Calculations on an O vacancy near the interface of amorphous Al2O3 on ZnO(11-20) (5.6 Å into the ZnO from interface 2, at a site bonded to 4 Zn) with HSE06 (remark: one site in one model; shallow levels aren't counted) yield a stable defect charge at E_F − E_V = 0, with E_V that of ZnO of 2 e and a stable charge state at the CBM of ZnO of 0.00 e.